Crystal; Space group; System; Functional; Result
MoTi3Si3Ge; Pm; +2% biaxial strain in the (001) plane, other dimensions held; PBEsol; "mean nearest-neighbor separation 2.574 angstrom; minimum distance from Ti to its nearest neighbors 2.530 angstrom; longest Ti bond length in the first coordination shell 3.002 angstrom"
ordered W0.5Mo0.5S2; P-6m2; -; rev-vdW-DF2; formation enthalpy -1.1 eV atom⁻¹
MoNb; Cmmm; -; PBE; atomic volume 17 Å3/atom
GaCuSSe; P3m1; +0.75% uniaxial strain along [0001]; PET-MAD-S 1.6 (machine-learned potential); atomic volume 21 Å3/atom